Compound, Case, Method, Remark, Result
"InGaZnO4 (amorphous, 6.9 surface OH per nm²)", "C atom (in C5HF6O2; bonded to 3 F and C; one of 2 alike) of reacted hexafluoroacetylacetone (enol) (split into C5HF6O2 (on Ga) and H (on O)), coverage 0.86 per nm²", HSE06 ΔSCF on r²SCAN+rVV10 geometries, "not checked against measurements; one small patch, and a learned potential made the glass; the surface is metastable, as it has a lower form; other products may be lower; less sure, as electrons probably drifted into a level that the hole pulls down", "core-level C 1s binding-energy shift (relative to C bonded to 3 F and C in gaseous Hhfac, 1.32, 1.34, 1.35 and 1.54 Å from its heavy neighbours) -1.16 eV"
baddeleyite (zirconium(IV) oxide), "Mg_Zr-C_O associate, charge +2, on the O site with 3 Zr at 2.05 to 2.16 Å, atom: C with 2 O at 1.31 to 1.34 Å, 1 Mg at 2.35 Å and 2 Zr at 2.43 to 2.65 Å, part of the defect", r²SCAN ΔSCF, "such values missed their lab check; less sure, as charge may have moved towards the hole", core-level C 1s binding-energy shift (relative to interstitial C at charge +4) -3.64 eV; final-state (screening) part of the C 1s shift (relative to interstitial C at charge +4) -0.43 eV
pristine aluminum (111) substrate, "C atom (in C2H5Zn; bonded to 2 H, C and Zn) of reacted ZnEt2 (split into C2H5Zn (on Al) and C2H5 (on Al)), coverage 0.91 per nm²", r²SCAN ΔSCF on r²SCAN+rVV10 geometries, not checked against measurements; other products may be lower, "core-level C 1s binding-energy shift (relative to C bonded to 2 H, C and Zn in gaseous ZnEt2, after adding the adsorbate-free surface's work function) -2.06 eV; initial-state part of the C 1s shift (relative to C bonded to 2 H, C and Zn in gaseous ZnEt2, after adding the adsorbate-free surface's work function) 0.19 eV; final-state (screening) part of the C 1s shift (relative to C bonded to 2 H, C and Zn in gaseous ZnEt2, after adding the adsorbate-free surface's work function) -2.25 eV"
pristine tungsten (110) substrate, "C atom (bonded to 2 H and 2 C) of intact adsorbed EtCOOH, coverage 0.88 per nm²", r²SCAN ΔSCF on r²SCAN+rVV10 geometries, not checked against measurements, "core-level C 1s binding-energy shift (relative to C bonded to 2 H and 2 C in gaseous EtCOOH, after adding the adsorbate-free surface's work function) -1.54 eV; initial-state part of the C 1s shift (relative to C bonded to 2 H and 2 C in gaseous EtCOOH, after adding the adsorbate-free surface's work function) 0.61 eV; final-state (screening) part of the C 1s shift (relative to C bonded to 2 H and 2 C in gaseous EtCOOH, after adding the adsorbate-free surface's work function) -2.15 eV"
F-terminated amorphous SiO2 (4.1 F nm⁻²), "C atom (in CH3; bonded to 3 H, and to Si of the surface) of reacted AlMe3 (split into C2H6Al (on F and O) and CH3 (on Si)), coverage 0.69 per nm²", HSE06 ΔSCF on r²SCAN+rVV10 geometries, "not checked against measurements; one small patch, and a learned potential made the glass; the surface is metastable, as it has a lower form; other products may be lower", core-level C 1s binding-energy shift (relative to C bonded to 3 H and Al in gaseous AlMe3) 1.06 eV
"Ir(111), with a quarter layer of O in fcc hollows (2×2)", "C atom (bonded to H, 2 C and Ru; one of 7 alike) of intact adsorbed Ru(EtCp)2, coverage 0.98 per nm²", PBEsol ΔSCF on r²SCAN+rVV10 geometries, "not checked against measurements; partly dissociated, with a bond stretched by over 18%; the hole is probably overscreened in this small cell", "core-level C 1s binding-energy shift (relative to C bonded to H, 2 C and Ru in gaseous Ru(EtCp)2, 1.43, 1.43 and 2.18 Å from its heavy neighbours, after adding the adsorbate-free surface's work function) 0.82 eV"
pristine molybdenum (110) substrate, "C atom (in C6H5S; bonded to H and 2 C, and to 2 Mo of the surface) of reacted PhSH (split into C6H5S (on Mo) and H (on Mo)), coverage 0.89 per nm²", RPBE ΔSCF on r²SCAN+rVV10 geometries, not checked against measurements; other products may be lower, "core-level C 1s binding-energy shift (relative to C bonded to H and 2 C in gaseous PhSH, 1.39 and 1.39 Å from its heavy neighbours, after adding the adsorbate-free surface's work function) -1.01 eV"
"hydroxylated MgO(111), with 13.1 bridging OH per nm²", "C atom (in CH3O3S; bonded to 3 H and S) of the adsorbed product of the step OH* + MeSO3H → O3SMe* + H2O, coverage 1.09 per nm²", r²SCAN ΔSCF on r²SCAN+rVV10 geometries, not checked against measurements; the product may have lower forms, core-level C 1s binding-energy shift (relative to C bonded to 3 H and S in gaseous MeSO3H) -3.05 eV; initial-state part of the C 1s shift (relative to C bonded to 3 H and S in gaseous MeSO3H) -1.94 eV; final-state (screening) part of the C 1s shift (relative to C bonded to 3 H and S in gaseous MeSO3H) -1.11 eV
pristine TiN(100), "C atom (bonded to 3 H and N; one of 10 alike) of intact adsorbed Ta(NMe2)5, coverage 0.86 per nm²", PBEsol ΔSCF on r²SCAN+rVV10 geometries, not checked against measurements; the hole is probably overscreened in this small cell, "core-level C 1s binding-energy shift (relative to C bonded to 3 H and N in gaseous Ta(NMe2)5, after adding the adsorbate-free surface's work function) -1.72 eV"
pristine NiSi(010) in the Pnma setting with b as the smallest lattice parameter, "C atom (in C3H5O; bonded to 3 H and C) of reacted EtCOOH (split into C3H5O (on Ni and Si) and OH (on Si)), coverage 0.89 per nm²", RPBE ΔSCF on r²SCAN+rVV10 geometries, "not checked against measurements; the thin slab distorts; the surface is metastable, as it has a lower form; other products may be lower", "core-level C 1s binding-energy shift (relative to C bonded to 3 H and C in gaseous EtCOOH, after adding the adsorbate-free surface's work function) -1.88 eV"
pristine ruthenium (0001) substrate, "C atom (bonded to 3 H and C) of intact adsorbed EtOH, coverage 0.99 per nm²", RPBE ΔSCF on r²SCAN+rVV10 geometries, not checked against measurements, "core-level C 1s binding-energy shift (relative to C bonded to 3 H and C in gaseous EtOH, after adding the adsorbate-free surface's work function) -1.17 eV"
"Al2O3 (amorphous, 7.2 surface OH per nm²)", "C atom (bonded to 3 H and Si; one of 3 alike) of intact adsorbed SiMe3(NMe2), coverage 0.90 per nm²", PBEsol ΔSCF on r²SCAN+rVV10 geometries, "not checked against measurements; one small patch, and a learned potential made the glass; the surface is metastable, as it has a lower form", core-level C 1s binding-energy shift (relative to C bonded to 3 H and Si in gaseous SiMe3(NMe2)) -0.07 eV
"bare Si(100), with buckled dimers (p(2×2))", "C atom (in C4H10AlO; bonded to 3 H and C; one of 2 alike) of reacted AlMe2(OiPr) (split into C4H10AlO (on Si) and CH3 (on Si)), coverage 0.85 per nm²", HSE06 ΔSCF on r²SCAN+rVV10 geometries, not checked against measurements; other products may be lower, core-level C 1s binding-energy shift (relative to C bonded to 3 H and C in gaseous AlMe2(OiPr)) 0.11 eV
hydroxyl-covered monoclinic HfO2(-111) with OH densities of 2.3 nm⁻² (terminal) and 2.3 nm⁻² (bridging), "C atom (bonded to H and 2 C; one of 4 alike) of intact adsorbed benzotriazole, coverage 0.76 per nm²", r²SCAN ΔSCF on r²SCAN+rVV10 geometries, not checked against measurements, "core-level C 1s binding-energy shift (relative to C bonded to H and 2 C in gaseous benzotriazole, 1.38 and 1.40 Å from its heavy neighbours) -0.19 eV; initial-state part of the C 1s shift (relative to C bonded to H and 2 C in gaseous benzotriazole, 1.38 and 1.40 Å from its heavy neighbours) 0.70 eV; final-state (screening) part of the C 1s shift (relative to C bonded to H and 2 C in gaseous benzotriazole, 1.38 and 1.40 Å from its heavy neighbours) -0.89 eV"
pristine AlN(10-10), "C atom (in C2H5S; bonded to 3 H and C) of reacted EtSH (split into C2H5S (on Al) and H (on N)), coverage 1.08 per nm²", HSE06 ΔSCF on r²SCAN+rVV10 geometries, not checked against measurements; other products may be lower, core-level C 1s binding-energy shift (relative to C bonded to 3 H and C in gaseous EtSH) -1.30 eV
pristine NiAl(110), "C atom (in C4H10Ga; bonded to 2 H, C and Ga; one of 2 alike) of reacted GaEt3 (split into C4H10Ga (on Al and Ni) and C2H5 (on Al and Ni)), coverage 1.08 per nm²", RPBE ΔSCF on r²SCAN+rVV10 geometries, not checked against measurements; other products may be lower, "core-level C 1s binding-energy shift (relative to C bonded to 2 H, C and Ga in gaseous GaEt3, after adding the adsorbate-free surface's work function) -1.39 eV"
"OH-covered β-Ga2O3(010) (terminal hydroxyl density 5.8 nm⁻², bridging hydroxyl density 5.8 nm⁻²)", "C atom (in C6H18HfN3; bonded to 3 H and N; one of 6 alike) of the adsorbed product of the step O-H* + Hf(NMe2)4 → O-Hf(NMe2)3* + HNMe2, coverage 0.73 per nm²", HSE06 ΔSCF on r²SCAN+rVV10 geometries, not checked against measurements; the product may have lower forms, core-level C 1s binding-energy shift (relative to C bonded to 3 H and N in gaseous Hf(NMe2)4) -0.92 eV
"clean, distorted cubic TaN(100) surface", "C atom (bonded to 3 H and C) of intact adsorbed acetic acid, coverage 0.65 per nm²", r²SCAN ΔSCF on r²SCAN+rVV10 geometries, "not checked against measurements; the thin slab distorts; the surface is metastable, as it has a lower form; the slab is probably too thin, so it may be 0.4 eV off; at best metastable, as a reacted form is lower", "core-level C 1s binding-energy shift (relative to C bonded to 3 H and C in gaseous AcOH, after adding the adsorbate-free surface's work function) -2.36 eV; initial-state part of the C 1s shift (relative to C bonded to 3 H and C in gaseous AcOH, after adding the adsorbate-free surface's work function) -0.13 eV; final-state (screening) part of the C 1s shift (relative to C bonded to 3 H and C in gaseous AcOH, after adding the adsorbate-free surface's work function) -2.23 eV"
pristine RuAl(110), "C atom (bonded to O and 2 C, and to Ru of the surface; one of 2 alike) of intact adsorbed hexafluoroacetylacetone (enol), coverage 1.00 per nm²", RPBE ΔSCF on r²SCAN+rVV10 geometries, not checked against measurements, "core-level C 1s binding-energy shift (relative to C bonded to O and 2 C in gaseous Hhfac, 1.31, 1.36 and 1.52 Å from its heavy neighbours, after adding the adsorbate-free surface's work function) -3.68 eV"